Simulation summary

substitutional Nb at the Al site 2.1 Å below the Al/Co-terminated CoAl(110) surface
functional: RPBE on rescaled rev-vdW-DF2 geometries
remark: the same calculation in rev-vdW-DF2 missed its lab check on pure metals
substitution energy (Nb taken from solid Nb, Al returned to solid Al): 0.44 eV
segregation energy (from the like site 4.1 Å deep, negative if this site is favored): -0.41 eV

corundum (Al$_{2}$O$_{3}$), Zr$_{\mathrm{Al}}$-Ca$_{\mathrm{Al}}$ associate, charge +1, spin 1/2, about C1 symmetry, nucleus: Zr with 6 O at 2.01 to 2.09 Å, part of the defect, 5.37 Å from the atom with the most spin
functional: DD-PBE0 on HSE06 geometries
remark: the isotropic part lacks core polarization
axial ⁹¹Zr hyperfine coupling b (A∥ = a + 2b): -0.06 MHz

SiOCN (amorphous, 11 at% H, model formula Si$_{40}$O$_{40}$N$_{18}$C$_{10}$H$_{14}$), reaction Si-C + H2S → Si-SH + H-C of one molecule with one Si-C bond, single reactive Si–C bond (2.03 Å, chosen for low TS energy), attacked Si coordinated to 1 O, 1 N and 2 C, leaving C coordinated to 4 Si, making 99°, 115° and 116° with the bond
functional: rev-vdW-DF2 on r2SCAN+rVV10 geometries
remark: the same calculation in r2SCAN+rVV10 missed its lab check on reaction energies; the glass is a bond-switching model
reaction energy (from the free gas and the empty glass, negative if favourable): 0.42 eV

Hf-substituted perovskite CaTiO$_{3}$ (7 Hf on Ti sites per 8 formula units), one quasi-random supercell, stress: none, space group: P$\bar{1}$, pseudocubic axes: a ≤ b ≤ c
functional: r2SCAN+rVV10
remark: this method missed its lab check
soft-mode share of the ionic permittivity along c: 0.18

rock salt Zn0.67Mg0.33O with Se on 2.08% of the anion sites, stress-free, one quasi-random Zn32Mg16O47Se cell
functional: DFT-LDA
remark: the same calculation in r2SCAN+rVV10 missed its lab check
energy relative to the wurtzite phase: 84.6 meV per formula unit

a C dangling bond (backed by three Si, a C adatom over a second-layer C) with added H near the interface of nitrided SiO2 on the polar faces of 4H-SiC, 0.4 Å into the amorphous SiO2 from interface 1, the Si face, (0001), of 4H-SiC against nitrided SiO2
functional: r²SCAN
remark: one site in one model; shallow levels aren't counted; a lower structure may be missing
stable charge across the gap of 4H-SiC: 0.00 e

defect complex of an oxygen vacancy and an added nitrogen atom near the a-ZrO$_{2}$/a-SiO$_{2}$ heterointerface, at a depth of 0.3 Å in amorphous ZrO$_{2}$ from interface 1
functional: HISS
remark: one site in one model; a metastable level in HSE06; the passivant doesn't stay bonded at the defect; includes a wider rearrangement of the stack; an unsure charge correction; the same calculation in HSE06 missed its lab check
transition level above valence band of amorphous ZrO2 (+5/+4): 1.89 eV

surface reaction CH$_{2}$CHCH$_{2}$O(ads) + O(ads) → CH$_{2}$CHCHO(ads) + OH(ads) on Ni(111)
functional: RPBE//rev-vdW-DF2
remark: not checked against measurements
reaction energy (each species adsorbed separately): -0.21 eV

gaseous SnEtCl3, name: trichloro(ethyl)tin
functional: binary-encounter-Bethe (BEB) theory on Hartree-Fock orbitals with an ωB97M-V threshold
remark: this method missed its lab check
peak total electron-impact ionization cross section: 17.4 Å²

Ir (Fm$\bar{3}$m), (111) cleavage with Sn replacing Ir atoms at the fracture plane, 3.91 Sn atoms/nm² (1 per 4 primitive surface cells), charge-neutral supercell, cleaved between atomic layers 2.22 Å apart
functional: PBEsol on rescaled r2SCAN geometries
remark: not checked against measurements
relaxed work of separation (both faces together): 4.18 J/m²

a-InGaZnO$_{4}$ at a low density of 5.24 g/cm³, O atom (bonded to 1 In, 1 Ga and 1 Zn; 2.84 Å from the defect) at an O vacancy with one H 2.5 Å away (charge -1; as H on metal; the missing O was bonded to 1 In and 2 Zn; the metals nearest to the vacant site are Zn at 1.2 Å, In at 1.9 Å, Zn at 2.8 Å, Ga at 3.1 Å and Ga at 3.4 Å)
functional: r²SCAN
remark: not checked against measurements; a learned potential made the glass; metals trap two of the electrons, and in HSE06 such forms are almost never as stable as charge +1; without the cell's charged background, about 0.2 eV higher per unit of positive charge; with the core hole its sign may differ
initial-state O 1s binding-energy shift (relative to its element's mean in the defect-free film): -0.27 eV
initial-state O 1s binding-energy shift (relative to the same atom without the defect): -0.21 eV

RP Ba$_{4}$Ti$_{3}$O$_{10}$, stress-free, space group Fmm2, the ideal Ruddlesden-Popper cell's axes a ≤ b
functional: GGA-PBEsol
remark: not checked against measurements; the cell is polar, so this may be a frozen ferroelectric's response
ionic polarization from formal charges: 15.1 μC/cm²

gallium zinc oxide (amorphous, 1 Ga per 2 Zn), Zn atom (bonded to 3 O and 1 H; to 4 O without the defect; 1.66 Å from the defect) at interstitial H (charge -1; as H on metal; nearest metals Zn at 1.6 Å, Zn at 1.7 Å, Zn at 2.3 Å, Zn at 2.5 Å and Ga at 2.9 Å)
functional: HSE06 on r2SCAN geometries
remark: such values missed their lab check; a learned potential made the glass; usually not the lowest form at this charge
quadrupole coupling C_Q of ⁶⁷Zn: -31.8 MHz

clean m-HfO$_{2}$($\bar{1}$11), O atom (bonded to O and 2 Hf of the surface) of adsorbed atomic O, at a coverage of 0.76/nm²
functional: HSE06 ΔSCF on r2SCAN+rVV10 geometries
remark: not checked against measurements; less sure, as electrons probably drifted into a level that the hole pulls down
core-level O 1s binding-energy shift (relative to O bonded to 2 H in gaseous H2O): -1.94 eV

diamond cubic Si, C$_{\mathrm{i}}$-In$_{\mathrm{Si}}$ associate, N↑ − N↓ equivalent to 1 μB at q = 0 and 0 μB at q = -1
functional: DD-r2SCAN
remark: such barriers missed their lab check, and real ones can be far lower
classical capture barrier from the configuration-coordinate curves (electron capture at charge 0): 0.42 eV
Marcus capture barrier (electron capture at charge 0): 0.39 eV
Marcus capture barrier (hole capture at charge -1): 0.82 eV

wurtzite BeO (P63mc), B on Be's site next to interstitial H, charge 0, Cs symmetry, atom: the defect's H, with 1 B and 2 Be as neighbours
functional: r²SCAN
single-atom (Einstein) wavenumber (stiffest axis, with all other atoms held): 2924 cm-1
single-atom (Einstein) wavenumber (middle axis, with all other atoms held): 1796 cm-1
single-atom (Einstein) wavenumber (softest axis, with all other atoms held): 1636 cm-1